Simulation summary

When a surface F atom (bonded to H and Al; level with the adsorbate-free surface's top heavy atom) beside intact adsorbed HF on partially F-terminated AlN(0001) (three F to every four top Al atoms) (areal coverage of 1.00 per square nanometer) is calculated with r2SCAN ΔSCF on r2SCAN+rVV10 geometries (remark: its lab check passed, but had no case like this; the slab has an unscreened polarization field; partly dissociated, with a bond stretched by over 18%; the slab's own field lowers the top's lines by roughly 0.55 eV against the substrate's; a bond of the surface opens), the EB(F 1s) (adsorbate-free surface E_vac = 0, calibrated to one experimental line) is 693.14 eV.
We ran PBEsol ΔSCF on r2SCAN+rVV10 geometries on a surface F atom (bonded to Hf; accepting an H bond from O; 1.6 Å below the adsorbate-free surface's top heavy atom) beside intact adsorbed iPrOH on amorphous HfO2 with 6.7 F per nm² (coverage 0.84 per nm²) (remark: its lab check passed, but had no case like this; one small patch, and a learned potential made the glass; the surface is metastable, as it has a lower form; a bond of the surface opens) and found that its EB(F 1s) (adsorbate-free surface E_vac = 0, calibrated to one experimental line) is 690.79 eV.